r2SCAN predicts that Pd4PtZn5 (space group P4/mmm, tetragonal) has a minimum palladium–zinc bond distance d_min of 2.63 Å and a minimum platinum–zinc bond distance d_min of 2.66 Å.
r2SCAN+rVV10 gives NaTl2CuTe2 (space group Ibam, orthorhombic) a minimum copper–tellurium bond distance d_min of 2.70 Å, a minimum sodium–tellurium bond distance d_min of 3.06 Å and a minimum thallium–tellurium bond distance d_min of 3.29 Å.
r2SCAN predicts that MnAu5Bi (space group P4/mmm, tetragonal) has a NN Au–Au separation of 2.85 Å, a minimum manganese–gold bond distance d_min of 2.85 Å and a minimum gold–bismuth bond distance d_min of 3.04 Å.
r2SCAN+rVV10 gives La3Te2S2 (space group C2/m, monoclinic) a minimum lanthanum–sulfur bond distance d_min of 2.83 Å and a minimum lanthanum–tellurium bond distance d_min of 3.24 Å.
r2SCAN+rVV10 gives Tl2TcCl6 (space group Fm-3m) a minimum technetium–chlorine bond distance d_min of 2.35 Å and a minimum thallium–chlorine bond distance d_min of 3.44 Å.
r2SCAN gives NdNi2Sn2 (space group P4/nmm) a minimum nickel–tin bond distance d_min of 2.51 Å and a minimum neodymium–nickel bond distance d_min of 3.27 Å.
r2SCAN predicts that ScZrMo2C3 (space group Cm) has a minimum molybdenum–carbon bond distance d_min of 2.05 Å, a minimum zirconium–carbon bond distance d_min of 2.22 Å and a minimum scandium–carbon bond distance d_min of 2.24 Å.
r2SCAN+rVV10 gives Y2ThUAs4 (space group P2/m, monoclinic) a minimum yttrium–arsenic bond distance d_min of 2.90 Å, a minimum uranium–arsenic bond distance d_min of 2.95 Å and a minimum thorium–arsenic bond distance d_min of 2.97 Å.
r2SCAN predicts that Fe3Pd12Zn (space group P4/mmm, tetragonal) has a minimum iron–palladium bond distance d_min of 2.68 Å, a NN Pd–Pd separation of 2.72 Å and a minimum palladium–zinc bond distance d_min of 2.73 Å.
r2SCAN predicts that Mg3(SO4)2(OH)2 (space group P43212) has a minimum hydrogen–oxygen bond distance d_min of 0.97 Å, a minimum sulfur–oxygen bond distance d_min of 1.46 Å and a minimum magnesium–oxygen bond distance d_min of 2.02 Å.
r2SCAN predicts that Ti2MnIr2CuAl2 (space group P-4m2, tetragonal) has a minimum titanium–iridium bond distance d_min of 2.57 Å, a minimum titanium–manganese bond distance d_min of 2.57 Å, a minimum iridium–aluminum bond distance d_min of 2.59 Å, a minimum manganese–aluminum bond distance d_min of 2.59 Å and a minimum copper–aluminum bond distance d_min of 2.61 Å.
r2SCAN gives Y3ScZn2 (space group Pmc21, orthorhombic) a minimum yttrium–zinc bond distance d_min of 2.84 Å and a minimum scandium–zinc bond distance d_min of 2.89 Å.
r2SCAN+rVV10 predicts that CaLa2Se3 (space group P-3m1, trigonal) has a minimum calcium–selenium bond distance d_min of 2.96 Å and a minimum lanthanum–selenium bond distance d_min of 2.99 Å.
r2SCAN gives FeGa2Se4 (space group P-42m, tetragonal) a minimum gallium–selenium bond distance d_min of 2.43 Å and a minimum iron–selenium bond distance d_min of 2.45 Å.
r2SCAN predicts that WNi14Ga (space group P4/mmm, tetragonal) has a NN Ni–Ni separation of 2.46 Å, a minimum nickel–gallium bond distance d_min of 2.50 Å and a minimum tungsten–nickel bond distance d_min of 2.50 Å.
r2SCAN gives ZrNb2Ru3 (space group P4/mmm, tetragonal) a minimum niobium–ruthenium bond distance d_min of 2.73 Å and a minimum zirconium–ruthenium bond distance d_min of 2.83 Å.